Calculated properties

When a neutral missing Ni atom (v_Ni) (site 2 of 2) in MnNi6Zn (space group P4/mmm) (32-atom supercell) is calculated with GGA-PBEsol, the density of states N(E) averaged over approximately E_F ± 0.4 eV is 1.246 states/eV per atom, the degree of spin polarisation around E_F is -4.26 %, the M_tot per cell is 20.89 μ_B and the maximum site-projected spin moment is 3.063 μ_B.
When Pt at the Ti position (Pt_Ti) in orthorhombic lanthanum titanium trioxide (substitution level 1/8) is calculated with GGA-PBEsol, the density of states N(E) averaged over approximately E_F ± 0.4 eV is 0.445 states/eV per atom.
We ran GGA-PBEsol on C substituting for N (site 1 of 2) in Zr2Ti3RuN6 (space group C2/m) (16.7% C) and found that its density of states N(E) averaged over approximately E_F ± 0.4 eV is 0.571 states/eV per atom.
When HfCoNiGa (space group F-43m) is calculated with r²SCAN, the density of states N(E) averaged over approximately E_F ± 0.4 eV is 0.279 states/eV per atom, the degree of spin polarisation around E_F is 21.86 % and the maximum site-projected spin moment is 1.483 μ_B.
When a neutral missing Sb atom (v_Sb) (site 2 of 2) in BiInSb2Te6 (space group P1) (30-atom supercell) is calculated with rVV10, the density of states N(E) averaged over approximately E_F ± 0.4 eV is 0.637 states/eV per atom.
We ran r²SCAN+D3(BJ) on a neutral Se vacancy (site 5 of 9) in Hf4TaSSe9 (space group P1) (30-atom cell) and found that its density of states N(E) averaged over approximately E_F ± 0.4 eV is 0.213 states/eV per atom.
We ran GGA-PBEsol on Hf4Nb2C3N3 (space group P2/m) and found that its density of states N(E) averaged over approximately E_F ± 0.4 eV is 0.279 states/eV per atom.
When a neutral Al vacancy (site 4 of 7) in Ti4NbAl11 (space group P4mm) (64-atom cell) is calculated with HSE06, the density of states N(E) averaged over approximately E_F ± 0.4 eV is 0.347 states/eV per atom.
When a neutral missing P atom (v_P) in CaRuFeP2 (space group I-4m2) (25-atom supercell) is calculated with BLYP, the density of states N(E) averaged over approximately E_F ± 0.4 eV is 0.591 states/eV per atom, the degree of spin polarisation around E_F is -15.50 %, the M_tot per cell is 2.35 μ_B and the maximum site-projected spin moment is 1.211 μ_B.
When CuIr3In8 (space group Pm-3m) is calculated with r²SCAN, the density of states N(E) averaged over approximately E_F ± 0.4 eV is 0.443 states/eV per atom and the mixing enthalpy with respect to Fm-3m IrIn2 and Fm-3m CuIn2 is -2.086 meV/atom.
We ran GGA-PBEsol on Zn substituting for Ga (14-fold site) in Rh2NiGa3 (space group P4/mmm) (1 in 12) and found that its density of states N(E) averaged over approximately E_F ± 0.4 eV is 0.435 states/eV per atom.
When Ag at the Pt position (Ag_Pt) (next to 11 Pt and 1 Rh) in RhPt8 (space group I4/mmm) (substitution level 1/24) is calculated with LDA (remark: doubtful: the average over energy may be far from the value at the Fermi level itself, and can even change the other way), the density of states N(E) averaged over approximately E_F ± 0.4 eV is 1.555 states/eV per atom.